Simulation summary

* bilayer of H-WSTe (S-W-Te from the bottom) sliding from AbA BcB to AbA CaC stacking, stacking written from the bottom layer up, anion sites capitalized: r2SCAN+rVV10 unit-cell parameter frozen at the single-layer value 3.350 Å